Calculated properties

InZn4Sr2Ge3 in P-4m2, #115 / DFT-r2SCAN / G 34.4 GPa / Young's modulus E 86.9 GPa / Poisson's ratio 0.26 / density ρ 6.10 g/cm3 / bulk modulus 61.5 GPa / universal anisotropic index 0.08
Y2PdZn16 in R3m / DFT-r2SCAN / intraband plasma frequency 3.70 eV / √⟨v_F²⟩ 4.83 ×10⁵ m/s / resistivity–mean free path product (ρλ) 19.0 ×10⁻¹⁶ Ω m² / minimum unscreened plasma frequency 3.52 eV / plasma frequency along the direction where it is highest 4.05 eV / product of resistivity and electron mean free path along the most favourable axis 16.1 ×10⁻¹⁶ Ω m²
RhGdSr3O6 in R-3c, #167 / DFT-r2SCAN / electron effective mass 4.90 m0
reidite-type HfSiO4 / DFT-r2SCAN / K/μ 2.09 / longitudinal wave speed cL 7.39 km s⁻¹ / shear wave velocity 3.99 km s⁻¹ / average acoustic velocity 4.46 km s⁻¹ / θ_Debye 622 K / minimal lattice thermal conductivity (k_min) 1.9 W/(m·K)